DFT results

* amorphous SiO2 surface with OH at an areal density of 4.1 nm⁻², C atom (in C4H11O2Si; bonded to 2 H, C and Si) of the adsorbed product of the step O-Si(nPr)(OMe)2* + H2O → O-Si(nPr)(OH)(OMe)* + MeOH (earlier: Si(nPr)(OMe)3 binds at O-H and loses OMe as MeOH), at a coverage of 0.69/nm²: r²SCAN+rVV10 (remark: one small patch, and a learned potential made the glass; the surface is metastable, as it has a lower form; the product may have lower forms) C-H bond length (min) 1.09 Å, largest bonded C–H distance 1.10 Å, bond length d(C-C) 1.54 Å, C-Si bond distance 1.84 Å, Δz above the uppermost heavy atom of the adsorbate-free surface 0.8 Å
* Ru(0001) with a quarter monolayer of atomic oxygen adsorbed at hcp hollows in a (2×2) arrangement, C atom (bonded to 3 H and C) of intact adsorbed Si(nPr)Cl3, at a coverage of 0.99/nm²: r²SCAN+rVV10 (remark: at best metastable, as a reacted form is lower) C-H bond length (min) 1.09 Å, largest bonded C–H distance 1.12 Å, bond length d(C-C) 1.52 Å, Δz above the uppermost heavy atom of the adsorbate-free surface 1.9 Å